With DFT-PBE, we obtain for Ge2Sb2Te5 (space group #8) a minimum first-shell coordination distance d_min of Sb of 2.888 Å and a first-shell Sb bond distance (max.) of 3.334 Å.
Calculations on AlInYN3 (space group #4) (+1.2% shear strain between [100] and [010]) with DFT-PBE yield a harmonic average of the effective mass of holes over crystal directions of 1.884 mₑ, a strain energy E_s of 0.431 meV/atom and a τ_shear of 0.786 GPa.
Calculations on ZnSnO2 (space group P21/m) with DFT-PBEsol yield a unit-cell parameter a of 4.800 Å, a b lattice parameter of 3.412 Å, a lattice parameter c of 7.372 Å, a mass density of 6.037 g/cm³, an average distance from each atom to its closest neighbor of 2.043 Å and a β (conventional cell) of 100.1 degrees.
With AM05, we obtain for zinc-blende CdO an elastic-constant Debye temperature T_D of 217.9 K. Measurements on CdO (NaCl structure, Fm-3m) find a Debye temperature of 255 K (diffraction, neutral-atom scattering factors, X-ray Debye-Waller factors).
Calculations on AsSbSTe2 (space group #160) with PBE+D3(BJ) yield a harmonic average of the effective mass of holes over crystal directions of 0.154 mₑ.
Calculations on Fe6GeO8 (space group Cc) with PBE+U yield a cell volume per atom of 16.9 A^3/atom.
Calculations on Sn6C5Ge (space group #157) with MACE-MPA-0 (machine-learned potential) yield a heat of formation of 0.70 eV per atom.
Calculations on GaZnPS (space group #160) with WC yield a cell volume per atom of 19.9 A^3/atom.
With DFT-PBEsol, we obtain for BiMg (space group #187) (+2% biaxial strain in the (0001) plane, other dimensions held) a lowest ω_opt(Γ) (< 0 if imaginary) of 105.7 cm^-1.
Calculations on ilmenite-type SnMnO3 (-3% biaxial strain in the (0001) plane) with DFT-PBEsol yield a largest local spin magnetic moment μ_spin of 3.964 μB, a strain energy E_s of 20.17 meV/atom and a half-trace of the in-plane stress tensor (compression negative) of -9.094 GPa.
With DFT-PBE, we obtain for Fe3Y (space group #166) (-1.6% biaxial strain in the (0001) plane) a cell volume per atom of 14.8 A^3/atom.
Calculations on ScAgTe2 (space group #122) (at 1 GPa) with DFT-PBE yield a mass density of 5.023 g/cm³, an average distance from each atom to its closest neighbor of 2.795 Å and a minimum Ag–neighbor distance d_min of 2.805 Å.